r²SCAN run on amorphous oxide of In and Ga in the atomic ratio 3:1, O atom (bonded to 2 In and 2 Ga; 3.53 Å from the defect) at interstitial H (charge -1; as a hydroxyl; nearest metals In at 2.4 Å, In at 2.5 Å, In at 2.6 Å, Ga at 2.9 Å and In at 2.9 Å) (remark: such values missed their lab check; a learned potential made the glass; it may ionize in a larger cell; metals trap two of the electrons, and in HSE06 such forms are almost never as stable as charge +1) finished: C_Q (e²qQ/h) of ¹⁷O = -3.58 MHz, asymmetry ηQ of the quadrupole coupling tensor = 0.39
HSE06 on r²SCAN geometries run on amorphous InGaZnO4 quenched at 3 K/ps, O atom (bonded to 1 In and 3 Ga; 3.67 Å from the defect) at interstitial H (charge -1; as a hydroxyl; nearest metals Ga at 2.4 Å, Zn at 2.5 Å, Zn at 2.9 Å, Zn at 2.9 Å and Ga at 3.1 Å) (remark: such values missed their lab check; a learned potential made the glass; metals trap two of the electrons, and in HSE06 such forms are almost never as stable as charge +1) finished: C_Q (e²qQ/h) of ¹⁷O = -3.41 MHz
r²SCAN with semicore states run on amorphous 3:1:2 indium-gallium-zinc oxide, O atom (bonded to 3 In at 2.03 to 2.09 Å), defect-free quenched configuration #3 (remark: such values missed their lab check; a learned potential made the glass) finished: C_Q (e²qQ/h) of ¹⁷O = 4.46 MHz
HSE06 on r²SCAN geometries run on amorphous 2:1:2 indium-gallium-zinc oxide, O atom (neighbours Zn at 1.91 Å (which has 4 O), Zn at 1.99 Å (3 O), In at 2.10 Å (6 O), Zn at 2.13 Å (5 O); 2.97 Å from the defect) at interstitial H (charge -1; as H on metal; nearest metals Zn at 1.6 Å, Zn at 1.7 Å, Ga at 2.8 Å, Zn at 3.3 Å and Ga at 3.3 Å) (remark: such values missed their lab check; a learned potential made the glass; usually not the lowest form at this charge) finished: C_Q (e²qQ/h) of ¹⁷O = -2.59 MHz, asymmetry ηQ of the quadrupole coupling tensor = 0.57